With HSE06, we obtain for V_O–F complex near the a-SiO$_{2}$/a-InGaZnO$_{4}$ interface (0.1 Å into the a-SiO$_{2}$ from interface 2) (remark: one site in one model; shallow levels aren't counted) a stable charge state q for any E$_{F}$ in the a-InGaZnO$_{4}$ gap of 1 e.

Calculations on In on Al's site near the interface of amorphous Al2O3 on amorphous InGaZnO4 (1.4 Å into the amorphous Al2O3 from interface 2, at a site bonded to 4 O) with r2SCAN (remark: one site in one model; shallow levels aren't counted) yield a stable charge state q for any E$_{F}$ in the a-InGaZnO$_{4}$ gap of 0.00 e.